revTPSS predicts that SiGe (Iba2) (remark: doubtful: it includes the strain energy of another functional's geometry) has a ΔH_mix from the Ia-3 end members Si and Ge of 28.99 meV/atom.
PET-OMAD-S (machine-learned potential) gives Ge7Si (No. 146) a ΔH_mix from the Ia-3 end members Si and Ge of 6.744 meV/atom.
PET-OMAD-S (machine-learned potential) predicts that GeSi3 (No. 9) has a ΔH_mix from the Ia-3 end members Si and Ge of 10.30 meV/atom.
PET-OMAD-S (machine-learned potential) gives Ge3Si5 (No. 1) a ΔH_mix from the Ia-3 end members Si and Ge of 14.29 meV/atom.